Computed values

Task: estimate the r2SCAN+rVV10 result for a (11$\bar{2}$) slab of monoclinic Ag$_2$CdGeSe$_3$S (No. 8).
Answer: semilocal ionisation energy 5.49 eV and semilocal electron affinity 4.98 eV